DFT results

crystal; space group; functional; result
tetragonal Ca3SnTe4; P4/mmm, #123; r²SCAN+rVV10; "nearest neighbours (Ca–Te) 3.17 Å; nearest neighbours (Sn–Te) 3.17 Å"
tetragonal magnesium boron nitride; P4/mmm, #123; r2SCAN; "nearest neighbours (B–N) 1.34 Å; nearest neighbours (Mg–N) 2.02 Å"
monoclinic Ag2CdSiSeS3; Cm, #8; r2SCAN; "nearest neighbours (Si–S) 2.14 Å; nearest neighbours (Si–Se) 2.29 Å; nearest neighbours (Ag–S) 2.53 Å; nearest neighbours (Cd–S) 2.58 Å"
orthorhombic Bi2InS4; Pbam, #55; r2SCAN; "nearest neighbours (In–S) 2.64 Å; nearest neighbours (Bi–S) 2.68 Å"
orthorhombic BaCaMgAs2; Cmc21, #36; r²SCAN+rVV10; "nearest neighbours (Mg–As) 2.64 Å; nearest neighbours (Ca–As) 2.96 Å; nearest neighbours (Ba–As) 3.32 Å"
Na2CdSnS4; I-4; r²SCAN+rVV10; "nearest neighbours (Sn–S) 2.40 Å; nearest neighbours (Cd–S) 2.53 Å; nearest neighbours (Na–S) 2.71 Å"
Pb2O3; R-3; r²SCAN+rVV10; nearest neighbours (Pb–O) 2.17 Å
rhombohedral HfNb3O6; R-3, #148; r2SCAN; "nearest neighbours (Hf–O) 2.01 Å; nearest neighbours (Nb–O) 2.04 Å"
hexagonal AgAuIn2O4; P-6m2, #187; r2SCAN; "nearest neighbours (Au–O) 2.05 Å; nearest neighbours (Ag–O) 2.08 Å; nearest neighbours (In–O) 2.18 Å"
tetragonal Yb(NH2)2; I41/amd, #141; r2SCAN; "nearest neighbours (N–H) 1.03 Å; nearest neighbours (Yb–N) 2.45 Å"
cubic AgTeF6; Fm-3m, #225; r2SCAN; "nearest neighbours (Te–F) 1.99 Å; nearest neighbours (Ag–F) 2.31 Å"
triclinic Li3Al(BO3)2; P-1, #2; r2SCAN; "nearest neighbours (B–O) 1.34 Å; nearest neighbours (Al–O) 1.73 Å; nearest neighbours (Li–O) 1.87 Å"
CuMn2(PO4)2; P-1; r²SCAN+U; "nearest neighbours (P–O) 1.52 Å; nearest neighbours (Cu–O) 1.92 Å; nearest neighbours (Mn–O) 2.10 Å"
triclinic Rb2Li2GeO4; P-1, #2; r2SCAN; "nearest neighbours (Ge–O) 1.74 Å; nearest neighbours (Li–O) 1.86 Å; nearest neighbours (Rb–O) 2.79 Å"
Sr2BiSbO6; C2/m; r2SCAN; "nearest neighbours (Sb–O) 1.99 Å; nearest neighbours (Bi–O) 2.32 Å; nearest neighbours (Sr–O) 2.50 Å"
Sr2PtN2; I4/mmm; r2SCAN; "nearest neighbours (Pt–N) 1.91 Å; nearest neighbours (Sr–N) 2.59 Å"
Y2FeSbO7; Imma; r²SCAN+U; "nearest neighbours (Sb–O) 1.96 Å; nearest neighbours (Fe–O) 2.01 Å; nearest neighbours (Y–O) 2.19 Å"
orthorhombic CaAgPO4; Cmcm, #63; r2SCAN; "nearest neighbours (P–O) 1.53 Å; nearest neighbours (Ca–O) 2.31 Å; nearest neighbours (Ag–O) 2.34 Å"
V4Fe2Si5; Ibam; r2SCAN; "nearest neighbours (Fe–Si) 2.35 Å; nearest neighbours (Si–Si) 2.36 Å; nearest neighbours (V–Si) 2.36 Å"
monoclinic K3GaO3; C2/m, #12; r2SCAN; "nearest neighbours (Ga–O) 1.83 Å; nearest neighbours (K–O) 2.54 Å"
hexagonal Ti5P3; P63/mcm, #193; r2SCAN; "nearest neighbours (Ti–P) 2.46 Å; nearest neighbours (Ti–Ti) 2.52 Å"
monoclinic ferrous titanate; Cc, #9; r²SCAN+U; "nearest neighbours (Ti–O) 1.85 Å; nearest neighbours (Fe–O) 2.01 Å"
trigonal Li2CeN2; P-3m1, #164; r2SCAN; "nearest neighbours (Li–N) 2.05 Å; nearest neighbours (Ce–N) 2.41 Å"
monoclinic Na2PdF4; P21/c, #14; r2SCAN; "nearest neighbours (Pd–F) 1.98 Å; nearest neighbours (Na–F) 2.24 Å"